First-principles data

crystal; symmetry; theory; result
elpasolite ErNaCs2Cl6; -; r2SCAN+rVV10; "mean Bader basin volume (Cs) 38.1 Å³; mean Bader basin volume (Na) 8.6 Å³; mean Bader basin volume (Er) 13.8 Å³; mean Bader basin volume (Cl) 33.0 Å³"
Ag2Rb2GeSe4; Fddd, no. 70; r2SCAN+rVV10; "mean Bader basin volume (Rb) 28.1 Å³; mean Bader basin volume (Ag) 24.9 Å³; mean Bader basin volume (Ge) 15.6 Å³; mean Bader basin volume (Se) 34.1 Å³"
Sc3FeC3; Cmcm; r2SCAN; "mean Bader basin volume (Sc) 10.2 Å³; mean Bader basin volume (Fe) 14.9 Å³; mean Bader basin volume (C) 15.3 Å³"
ZrScF6; Fm-3m, no. 225; r2SCAN; "mean Bader basin volume (Sc) 8.8 Å³; mean Bader basin volume (Zr) 11.8 Å³; mean Bader basin volume (F) 17.1 Å³"
La2Pt4AgAl3; P-4m2; r2SCAN; "mean Bader basin volume (La) 21.0 Å³; mean Bader basin volume (Pt) 28.2 Å³; mean Bader basin volume (Ag) 19.2 Å³; mean Bader basin volume (Al) 8.0 Å³"
C13H15ClN2O; P21, no. 4; r2SCAN+rVV10; "mean Bader basin volume (C) 9.3 Å³; mean Bader basin volume (H) 6.0 Å³; mean Bader basin volume (O) 15.5 Å³; mean Bader basin volume (N) 13.0 Å³; mean Bader basin volume (Cl) 29.0 Å³"
La8CN3; C2/m; r2SCAN+rVV10; "mean Bader basin volume (La) 31.3 Å³; mean Bader basin volume (C) 17.7 Å³; mean Bader basin volume (N) 15.1 Å³"
NbZr3N4; R-3m, no. 166; r2SCAN; "mean Bader basin volume (Zr) 11.3 Å³; mean Bader basin volume (Nb) 11.7 Å³; mean Bader basin volume (N) 12.0 Å³"
InMgLa2N; P4/mmm, no. 123; r2SCAN; "mean Bader basin volume (La) 23.9 Å³; mean Bader basin volume (Mg) 9.1 Å³; mean Bader basin volume (In) 44.9 Å³; mean Bader basin volume (N) 18.5 Å³"
Na3Ti2VO6; P-1; r2SCAN+U; "mean Bader basin volume (Na) 7.6 Å³; mean Bader basin volume (Ti) 7.7 Å³; mean Bader basin volume (V) 9.5 Å³; mean Bader basin volume (O) 13.6 Å³"
Pd2SrAs2; P4/mmm, no. 123; r2SCAN; "mean Bader basin volume (Sr) 18.5 Å³; mean Bader basin volume (Pd) 19.8 Å³; mean Bader basin volume (As) 21.5 Å³"
Cu2SrBaO4; Amm2, no. 38; r2SCAN+U; "mean Bader basin volume (Ba) 22.6 Å³; mean Bader basin volume (Sr) 17.5 Å³; mean Bader basin volume (Cu) 12.8 Å³; mean Bader basin volume (O) 14.5 Å³"